Calculated properties

WO3 (P4/nmm, No. 129) / GGA-PBEsol / lowest optical phonon at the zone centre (negative if imaginary) -158.2 cm⁻¹
In3BP4 (Pm) / PET-OMat-S (machine-learned potential) / lowest optical phonon at the zone centre (negative if imaginary) 41.01 cm⁻¹
monoclinic NaOH (P2_1/m, No. 11), +2.25% biaxial strain in (010), no Poisson relaxation / GGA-PBEsol / lowest optical phonon at the zone centre (negative if imaginary) -325.9 cm⁻¹ / mean electronic relative permittivity 2.419 / long-wavelength refractive index (mean over directions) 1.555 [experiment: unstrained NaOH (orthorhombic, Cmcm): refractive index = 1.472 (at 589 nm, greatest principal value)]
ScSbSe2Te, sheet / PET-OMat-S+D3(BJ) (machine-learned potential) / lowest optical phonon at the zone centre (negative if imaginary) 51.34 cm⁻¹
B2 TiRu (Pm-3m), -1.6% biaxial strain in the (001) plane / PET-OMAD-S (machine-learned potential) / lowest optical phonon at the zone centre (negative if imaginary) 227.3 cm⁻¹
Al2ScYN4 (Pmm2, No. 25) / GGA-PBE / lowest optical phonon at the zone centre (negative if imaginary) -196.3 cm⁻¹
WTi2C2Si (P6_3mc, No. 186) / PET-MAD-S 1.6 (machine-learned potential) / lowest optical phonon at the zone centre (negative if imaginary) 65.63 cm⁻¹
HfPtSi (Pnma) / GGA-PBEsol / lowest optical phonon at the zone centre (negative if imaginary) 72.66 cm⁻¹
TiHfO4 (P-4m2, No. 115), with the lattice vectors of HfSnO4 / GGA-PBE / lowest optical phonon at the zone centre (negative if imaginary) -146.8 cm⁻¹
TaNb3O8 (Cmmm) / GGA-PBEsol / lowest optical phonon at the zone centre (negative if imaginary) 102.9 cm⁻¹
LiAlGe (F-43m) / GGA-PBEsol / lowest optical phonon at the zone centre (negative if imaginary) 293.9 cm⁻¹
SnSi3O8 (C2, No. 5) / MACE-MPA-0+D3(BJ) (machine-learned potential) / lowest optical phonon at the zone centre (negative if imaginary) 74.27 cm⁻¹